Simulation summary

At the HSE06//r²SCAN+rVV10 level, a rearranged form of amorphous InGaZnO4 with OH, after replacing 5.2 OH per nm² by Cl (1.16 nm² cell) (remark: a rebuilt layer, which a real surface needn't reach; one patch of a glass that a learned potential made) shows a modification-induced vacuum level shift, measured against the potential deep inside the slab of 1.04 eV.